DFT results

Within r2SCAN+rVV10, Tl2Pb2S3 in R-3m is found to have a shear modulus of 20 GPa and a Young's modulus of 50 GPa.
Ni3GeSi5 in P3m1 was studied in r²SCAN, where its volume equals 13.4 Å³ per atom.
Within r²SCAN, the (100) facet of Cu3TaTe4 in P-43m is found to have an ionization energy of 4.53 eV.
Within r²SCAN, Zr3Ni6Al2 in P-6m2 is found to have a volume of 14.4 Å³ per atom.
Cu8P2S5 in Pmn21 was studied in HSE, where its calculated band gap equals 1.05 eV.
Within r²SCAN, BaMn4FeGe2Sb in P4mm is found to have a shear modulus of 37 GPa and a Young's modulus of 93 GPa.
Within r²SCAN, Ti2Pt3AuAl14 in I4mm is found to have a volume of 16.7 Å³ per atom.
Within r²SCAN, Ba2CaLaRu2Ta2O12 in P42/nnm (remark: the magnetic order is undecided) is found to have a magnetic moment of 0.05 μB per atom.
Within r²SCAN, the (10-14) facet of CoNi in R-3m is found to have a work function of 4.95 eV.
Within GGA-PBEsol, the (112) facet of AcRhSi3 in I4mm is found to have a surface energy of 1.33 J/m².
La2YO3TeI in P4/nmm was studied in r²SCAN, where its density equals 5.96 g/cm³, its energy above competing phases equals 26 meV/atom and its cohesive energy equals 6.18 eV/atom.
HfW7 in Im-3m was studied in GGA-PBEsol, where its calculated band gap equals 0.00 eV.
BaGdB3C3F in Cmce was studied in r²SCAN, where its mean surface energy of the equilibrium shape equals 0.79 J/m², its share of the equilibrium shape on its main form of face equals 60 %, its flatness of the equilibrium shape equals 3.46, its elongation of the equilibrium shape equals 1.01, its sphericity of the equilibrium shape equals 0.72 and its formation energy of a 5 nm particle equals -0.983 eV per atom.
Within r2SCAN+rVV10, a neutral Vac_Cl center in CrZr6Cl12 in R-3 is found to have a change of the net moment by a vacancy of 1 μB.
CsSrMnCrN4 in Pbcm was studied in GGA-PBEsol, where its magnetic moment equals 0.00 μB per atom.
TaPd10Cu4 in C2/m was studied in r²SCAN, where its density equals 11.64 g/cm³, its energy above competing phases equals 105 meV/atom, its cohesive energy equals 4.44 eV/atom and its states at Fermi level equals 0.74 per eV per atom.
Within r2SCAN+rVV10, ordered In0.875Al0.125As in P21212 is found to have a volume of 27.4 Å³ per atom.
Within r²SCAN, a neutral Vac_Zn center in HfPd2Zn in Fm-3m (Zn-rich) is found to have a formation energy of 1.99 eV.
Within HSE, HfOS in P4/nmm is found to have a calculated least direct gap of 1.96 eV.
LiCuAl2Se2S2 in C2 was studied in HSE, where its magnetic moment equals 0.00 μB per atom.
The (001) surface of Cs2Ba4CuZn4Ge4Si25 in I-4 was studied in r²SCAN, where its surface energy equals 0.91 J/m².
CaMgHf2N4 in P2/c was studied in r²SCAN, where its density equals 8.24 g/cm³, its energy above competing phases equals 67 meV/atom and its cohesive energy equals 6.14 eV/atom.
Within r2SCANh, Lu2Cr3O12 in Fddd is found to have a calculated least direct gap of 3.09 eV, a density of 5.13 g/cm³ and an energy above competing phases of -17 meV/atom.
The (001) surface of CsRh3O6 in Cm was studied in RPBE, where its adsorption energy of O by RPBE equals 3.25 eV, its adsorption energy of OOH by RPBE equals 4.02 eV and its adsorption energy of O less that of OOH by RPBE equals -0.76 eV.
Within r2SCAN+rVV10, ScZr3C3 in C2/m is found to have a formation energy of -0.91 eV per atom.
MoBS3 in P-3m1 was studied in r2SCAN+rVV10, where its volume equals 16.3 Å³ per atom.
Within the study of a defect (r2SCAN, against HSE06's band edges), interstitial Na in BeB2O4 in I-42d is found to have a defect's formation energy in mid-gap, under the growth that favours it of 8.62 eV and a mid-gap cost of interstitial Na from its element of 6.59 eV.
Within r2SCAN+rVV10, CuRh2Te4 in Fd-3m is found to have a magnetic moment of 0.00 μB per atom.
CoPtN in P4/mmm was studied in r²SCAN, where its density equals 12.60 g/cm³, its cohesive energy equals 4.51 eV/atom and its states at Fermi level equals 0.237 per eV per atom.
Within RPA, on RPBE's structures, the (2-1-11) surface of Ti6ON2 in P-31m (sites: 1) is found to have an adsorption energy of H in the RPA of -1.30 eV.
CsVF3 in P63/mmc was studied in r2SCAN+U, where its shear modulus equals 8 GPa and its Young's modulus equals 21 GPa.
RePt in Pmma was studied in r²SCAN, where its formation energy equals -0.07 eV per atom.